First-principles data

trigonal W2MoGeC4 (#156), (11-20) in-plane biaxial strain of +0.5%; LDA; DOS within ~0.2 eV of EF: 0.527 states/eV per atom
rhombohedral PtRu (#166), at the lattice parameters of PtCu; PBEsol; DOS within ~0.2 eV of EF: 1.181 states/eV per atom; Fermi-surface average of vF: 5.214 10⁵ m/s; orientationally averaged unscreened plasma frequency: 8.915 eV; Drude ħω_p (ab-plane component): 8.784 eV; Drude plasma energy ħω_p along the c axis: 9.172 eV; ρ × λ (directional average): 3.925 10⁻¹⁶ Ω m²
trigonal Sc3As2S (#164), (0001) in-plane biaxial strain of +1.2%; r2SCAN; DOS within ~0.2 eV of EF: 0.308 states/eV per atom; total energy per atom referenced to zero strain: 3.166 meV atom⁻¹; average in-plane stress (σxx + σyy)/2 (tensile > 0): 2.100 GPa
orthorhombic NbNi2 (#63), (001) in-plane biaxial strain of +0.8%; r2SCAN; DOS within ~0.2 eV of EF: 0.605 states/eV per atom; total energy per atom referenced to zero strain: 2.066 meV atom⁻¹; average in-plane stress (σxx + σyy)/2 (tensile > 0): 2.917 GPa
monoclinic Ba2N2H (#15), (001) in-plane biaxial strain of -1%; r2SCAN; DOS within ~0.2 eV of EF: 0.380 states/eV per atom; total energy per atom referenced to zero strain: 0.553 meV atom⁻¹; average in-plane stress (σxx + σyy)/2 (tensile > 0): -0.539 GPa
rhombohedral TiMo2Si2C5 (#160); optPBE-vdW; DOS within ~0.2 eV of EF: 0.438 states/eV per atom
hexagonal La2GaAl2Ge (#187), +1% biaxial strain in (0001), no Poisson relaxation; mBEEF; DOS within ~0.2 eV of EF: 0.413 states/eV per atom; average in-plane stress (σxx + σyy)/2 (tensile > 0): 1.680 GPa
tetragonal HfNbCu (#129); MS-PBEl; DOS within ~0.2 eV of EF: 0.794 states/eV per atom